Calculated properties

r²SCAN predicts that Y3MnAlS7 (P63) (at 600 K) has a lattice thermal conductivity within one 100 nm grain (a) of 0.83 W/(m K), a lattice thermal conductivity within one 100 nm grain (b) of 0.83 W/(m K) and a lattice thermal conductivity within one 100 nm grain (c) of 1.1 W/(m K). r2SCAN+rVV10 gives Rb3Fe2S4 (Pnma) (at 300 K) a lattice thermal conductivity within one 100 nm grain (a) of 0.63 W/(m K), a lattice thermal conductivity within one 100 nm grain (b) of 0.84 W/(m K) and a lattice thermal conductivity within one 100 nm grain (c) of 0.61 W/(m K).